Mo₂ReS₅Se (Cm)
functional: PBE+D3(BJ)
E_f: -0.77 eV/atom

intermetallic CoRh₃Ag₂Cu₂ (P1)
functional: MACE-MPA-0 (machine-learned potential)
E_f: 0.19 eV/atom